DFT results

compound  space group  system  functional  remark  result
hexagonal WC  P-6m2  randomly placed W vacancies, 2.9 defects per 100 lattice sites, i.e. 6% of the W sublattice  GGA-PBEsol  -  density 15.0 g/cm³; volume change from the perfect crystal with as many sites (uncertain by 0.5 points or more) -0.7 %
w-AlN:Sc with Sc at 50% of cation sites  -  (0001) film, εxx = εyy = -3%, single SQS cell (Al24Sc24N48)  r2SCAN+rVV10  -  density 3.485 g/cm³; effective polar phonon frequency (perpendicular to c) 607 cm-1; effective polar phonon frequency (along c) 485 cm-1
tetragonal (P42/nmc) HfO2 with Ce on 9.38% of the cation sites  -  stress-free, one quasi-random Hf29Ce3O64 cell  r2SCAN+rVV10  -  density 10.228 g/cm³; effective polar phonon frequency 165 cm-1
orthorhombic PtSi  Pnma  randomly placed Si vacancies, 3.0 defects per 100 lattice sites, i.e. 6% of the Si sublattice  GGA-PBEsol  the perfect host distorts too  density 12.6 g/cm³; volume change from the perfect crystal with as many sites (uncertain by 0.5 points or more) -2.0 %
wurtzite-type GaN with magnesium substituted on 8.33% and hafnium on 8.33% of the cation sites  -  (0001) film, εxx = εyy = -2%, single SQS cell (Ga40Mg4Hf4N48)  r2SCAN+rVV10  -  density 6.485 g/cm³; effective polar phonon frequency (perpendicular to c) 569 cm-1; effective polar phonon frequency (along c) 516 cm-1
wurtzite AlN with Zn on 37.5% of the cation sites and Mo on 12.5% of the cation sites  -  stress-free, one quasi-random Al24Zn18Mo6N48 cell  r2SCAN+rVV10  only r2SCAN+rVV10 found the lowest electronic state; an electronic state is unsure  density 4.695 g/cm³
cubic Mo  Im-3m  randomly placed interstitial O atoms, 3.0 defects per 100 lattice sites  GGA-PBEsol  -  density 10.4 g/cm³; volume change from the perfect crystal with as many sites (uncertain by 0.5 points or more) 1.6 %
wurtzite ZnO with Li on 8.33% of the cation sites and In on 8.33% of the cation sites  -  stress-free, one quasi-random Zn40Li4In4O48 cell  r2SCAN+rVV10  -  density 5.639 g/cm³; effective polar phonon frequency (perpendicular to c) 389 cm-1; effective polar phonon frequency (along c) 339 cm-1
cubic RhAl  Pm-3m  randomly placed Ru atoms on Rh sites, 6.1 defects per 100 lattice sites, i.e. 12% of the Rh sublattice  GGA-PBEsol  -  density 8.20 g/cm³; volume change from the perfect crystal with as many sites (uncertain by 0.5 points or more) 0.1 %
w-ZnO:Mg with Mg at 25% of cation sites  -  no applied stress, one SQS realization with cell contents Zn36Mg12O48  r2SCAN+rVV10  -  density 5.041 g/cm³; effective polar phonon frequency (perpendicular to c) 432 cm-1; effective polar phonon frequency (along c) 401 cm-1
w-ZnO:Be with Be at 8.33% of cation sites  -  (0001) film, εxx = εyy = 0%, single SQS cell (Zn44Be4O48)  r2SCAN+rVV10  -  density 5.683 g/cm³; effective polar phonon frequency (perpendicular to c) 422 cm-1; effective polar phonon frequency (along c) 401 cm-1
P21/c monoclinic phase of ZrO2 with Ti dopants occupying 37.5% of cation sites  -  no applied stress, one SQS realization with cell contents Zr20Ti12O64  r2SCAN+rVV10  -  density 5.366 g/cm³; effective polar phonon frequency 315 cm-1